Calculated properties

Zr3Ge in P4_2/n, No. 86 by DFT-r2SCAN -> density 6.81 g/cm³, E_compound − E_competing phases 8 meV per atom, E_coh per atom 5.83 eV per atom, DOS(EF) 0.99 per eV per atom
AuAlWO6 in P222, No. 16 by DFT-r2SCAN -> density 8.33 g/cm³, E_compound − E_competing phases 68 meV per atom, E_coh per atom 5.48 eV per atom
ScGaSb2 in P3m1 by r²SCAN+rVV10 -> density 5.54 g/cm³, E_coh per atom 3.81 eV per atom, DOS(EF) 0.184 per eV per atom
Ti2CrSn4 in Cccm, No. 66 by DFT-r2SCAN -> density 7.13 g/cm³, E_compound − E_competing phases 95 meV per atom, E_coh per atom 3.82 eV per atom, DOS(EF) 0.52 per eV per atom
Cs3NiO2 in P42/mnm by DFT-r2SCAN -> density 4.88 g/cm³, E_compound − E_competing phases -8 meV per atom, E_coh per atom 3.18 eV per atom
VMo2Cr in Fm-3m, No. 225 by DFT-r2SCAN -> density 8.81 g/cm³, E_compound − E_competing phases 112 meV per atom, E_coh per atom 4.84 eV per atom, DOS(EF) 0.55 per eV per atom
Hf2SnO6 in Pca2_1, No. 29 by r²SCAN+rVV10 -> density 8.77 g/cm³, E_compound − E_competing phases 29 meV per atom, E_coh per atom 6.97 eV per atom
RuIrTaSe6 in C2/m, No. 12 by r²SCAN+rVV10 -> density 8.09 g/cm³, E_compound − E_competing phases 50 meV per atom, E_coh per atom 4.95 eV per atom
Zn3PtO5 in Pmn21 by DFT-r2SCAN -> density 7.68 g/cm³, E_compound − E_competing phases 9 meV per atom, E_coh per atom 4.01 eV per atom
Pb3PoS2 in R-3m, No. 166 by r²SCAN+rVV10 -> density 8.34 g/cm³, E_coh per atom 3.45 eV per atom
Ca3SiSe5 in Pmn2_1, No. 31 by DFT-r2SCAN -> density 3.59 g/cm³, E_compound − E_competing phases 77 meV per atom, E_coh per atom 4.26 eV per atom
Ba2MoO4 in I4/mmm, No. 139 by r²SCAN+rVV10 -> density 6.65 g/cm³, E_compound − E_competing phases -9 meV per atom, E_coh per atom 5.90 eV per atom, DOS(EF) 0.19 per eV per atom
(NO2)(PO3) in P6_3/m, No. 176 by r²SCAN+rVV10 -> density 2.22 g/cm³, E_compound − E_competing phases 265 meV per atom, E_coh per atom 4.15 eV per atom
GeVO4 in Cmmm, No. 65 by DFT-r2SCAN -> density 5.44 g/cm³, E_compound − E_competing phases 14 meV per atom, E_coh per atom 5.53 eV per atom
Co3Ga4 in P4/mmm, No. 123 by DFT-r2SCAN -> density 8.34 g/cm³, E_compound − E_competing phases -5 meV per atom, E_coh per atom 3.85 eV per atom, DOS(EF) 0.31 per eV per atom
Ba3RhAs3 in C2/m, No. 12 by DFT-r2SCAN -> density 5.59 g/cm³, E_compound − E_competing phases 38 meV per atom, E_coh per atom 4.05 eV per atom, DOS(EF) 0.35 per eV per atom